Calculated properties

[optB88-vdW//PBE0-D3(BJ)] gas-phase reaction SiBr(CH3)3 → Si(CH2)(CH3)2 + HBr (remark: the same calculation in ωB97M-V missed its lab check on main-group barriers; the saddle lies below the separated products): ΔH‡ at 298 K for one step = 267.6 kJ mol⁻¹
[r2SCAN + Boltzmann transport with electron-phonon scattering] Ni3C (nickel carbide) (R-3c) (remark: this method missed its lab check on Hall coefficients for a constant mean free path): low-field ordinary Hall constant at 295 K for a field applied along the a direction (positive if hole-like) = -0.897 ×10⁻¹⁰ m³/C, low-field ordinary Hall coeff. (295 K, B ∥ c, n-type negative) = 1.50 ×10⁻¹⁰ m³/C, ordinary ⟨R_H⟩ (295 K, B → 0, orientation average) = -0.097 ×10⁻¹⁰ m³/C
[transition-state theory on HSE06-D3(BJ)//r2SCAN+rVV10] bare m-WO3(001) surface, etch step CH3F(g) → CH3 (on 1 O) + F (on 1 W) (CH3F breaking its C-F bond), cell area 1.08 nm² (remark: not checked against measurements): log10 of the rate of passing over the activation barrier in s⁻¹ per available site, gas reactant at 1 Torr, 25 °C = -25.9, log10 of the rate of passing over the activation barrier in s⁻¹ per available site, gas reactant at 1 Torr, 250 °C = -14.4, log10 of the rate of passing over the activation barrier in s⁻¹ per available site, gas reactant at 1 Torr, 600 °C = -8.0, log10 of the surface reaction rate constant in s⁻¹ at 25 °C, from the adsorbed state = -24.8, log10 of the surface reaction rate constant in s⁻¹ at 250 °C, from the adsorbed state = -9.2, log10 of the surface reaction rate constant in s⁻¹ at 600 °C, from the adsorbed state = -0.8
[scalar-relativistic r2SCAN] an isolated pair of neutral Mg and Zr atoms, lowest electronic state found, classical scattering by the repulsive part of the potential, Mg striking Zr at rest, by laboratory energy (remark: not checked against measurements): nuclear stopping cross section per target atom at a projectile energy of 127 eV = 157 eV Å², nuclear stopping cross section per target atom at a projectile energy of 380 eV = 258 eV Å², nuclear stopping cross section per target atom at a projectile energy of 1266 eV = 418 eV Å², nuclear stopping cross section per target atom at a projectile energy of 3799 eV = 583 eV Å²
[HSE06 on r2SCAN geometries] a-Ga2O3, Ga atom (bonded to 4 O; to 5 O without the defect; 2.30 Å from the defect) at an O vacancy holding one H (charge +1; as H on metal; the missing O was bonded to 4 Ga; nearest metals Ga at 1.8 Å, Ga at 2.1 Å, Ga at 2.2 Å, Ga at 2.3 Å and Ga at 3.4 Å) (remark: such values missed their lab check; a learned potential made the glass): gallium-71 quadrupolar coupling C_Q = -17.5 MHz
[r2SCAN on HSE06 geometries] 4H-silicon carbide, C vacancy neighboring P substituting for C (V_{C}–P_{C}), 4H polytype, charge +2, spin 1/2, on the quasi-cubic site of C and the quasi-cubic site of C, about C1 symmetry, nucleus: Si with 3 C at 1.87 to 1.91 Å and 1 Si at 2.63 Å, 3.31 Å from the atom with the most spin (remark: the isotropic part lacks core polarization): isotropic HFCC of ²⁹Si = -31.2 MHz, axial spin-dipolar term b of the ²⁹Si A-tensor (A∥ = a_iso + 2b) = -8.69 MHz
[DFT (r2SCAN)] an N vacancy near the interface of SiO2 on the polar faces of Al0.25Ga0.75N, 1.3 Å into the Al0.25Ga0.75N from interface 1, the metal face, (0001), of Al0.25Ga0.75N against SiO2, total charge +1, reaction: the N vacancy + H2 → 2 H on its cations (remark: one path at one site in one model; only H's modes are counted; not checked against measurements): zero-point energy contribution to the forward reaction barrier for hydrogen (¹H) = -0.006 eV, ZPE correction to the forward barrier (D) = -0.004 eV, ΔE_ZPE,rev (H) = -0.012 eV, zero-point energy correction to the reverse barrier for deuterium = -0.008 eV, zero-point energy correction to the reaction energy, with hydrogen = 0.006 eV, ΔE_ZPE (reaction, D) = 0.004 eV
[HSE06 on r2SCAN geometries] non-crystalline In-Zn oxide of metal composition In:Zn = 1:1, Zn atom (with a share of the trapped electrons; neighbours O at 2.00, 2.03 and 2.24 Å; nearest metal Zn at 2.64 Å; 1.71 Å from the defect) at an O vacancy (charge 0; the missing O was bonded to 1 In and 3 Zn; nearest metals Zn at 1.5 Å, Zn at 1.7 Å, Zn at 1.7 Å, Zn at 2.7 Å and In at 3.0 Å) (remark: such values missed their lab check; a learned potential made the glass; it may ionize in a larger cell; includes a lasting rearrangement of the glass): ⁶⁷Zn quadrupole coupling C_Q (eQV_zz/h) = 23.9 MHz, quadrupolar asymmetry parameter η_Q = 0.63